a-SiO₂ with an OH site density of 4.1 sites/nm², reaction O-H* + MoCp2H2 → O-MoH2(C5H5)* + CpH (MoCp2H2 = bis(cyclopentadienyl)dihydridomolybdenum), 1.45 nm² supercell, gas pressure 10 Pa
functional: transition-state theory on ωB97M-V//r2SCAN+rVV10
remark: r2SCAN+rVV10 missed its lab check on sticking probabilities; one patch of a glass that a learned potential made; the adsorbed and transition states count from slightly different forms of the surface; the product can fall back, so it assumes a further step that takes 1 s; the reference surface relaxed to a lower form; the slab has a lower form; with estimated vibrations
log10(net TOF / s⁻¹) at 150 °C, without competing reactions: -10.3
log10(net TOF / s⁻¹) at 250 °C, without competing reactions: -8.5
log10(net TOF / s⁻¹) at 350 °C, without competing reactions: -6.6
log10(net TOF / s⁻¹) at 450 °C, without competing reactions: -5.3

a-Si₃N₄ with 4.3 NH₂/nm² and 4.3 NH/nm², reaction Mo(CO)6 → MoC6O6(NH2)* (in which the surface's Si-N bond parts, with what it took from the surface in brackets) at a full inhibitor layer of methanesulfonic acid (bound by MeSO3H + NH2* → CH3SO3* + NH3; 3.4 per nm²), less one molecule per cell,, 1.16 nm² supercell, gas pressure 10 Pa
functional: transition-state theory on r2SCAN+rVV10
remark: not checked against measurements; its edge-sharing tetrahedra may be unusually reactive; one patch of a glass that a learned potential made; the product can fall back, so it assumes a further step that takes 1 s; the slab has a lower form; with estimated vibrations
log10(net TOF / s⁻¹) at 150 °C, without competing reactions: -17.4
log10(net TOF / s⁻¹) at 250 °C, without competing reactions: -15.6
log10(net TOF / s⁻¹) at 350 °C, without competing reactions: -15.2